Simulation summary

Within rev-vdW-DF2, the band of the O-H stretch of hydrogen-bonded OH bonded to Hf (one mode per cell) at the reacting site before the step O-Hf(C5H5)(OH)2* + H2O → O-Hf(OH)3* + CpH (earlier: HfCp(NMe2)3 binds at O-H and loses NMe2 as HNMe2, then H2O replaces the grafted group's NMe2 with OH, releasing HNMe2 (twice)) on α-cristobalite SiO2(101) with 4.9 single silanols per nm² (1.6 nm² cell) is found to have a mean internuclear distance r of the bonds taking part in the stretch of 0.979 angstrom.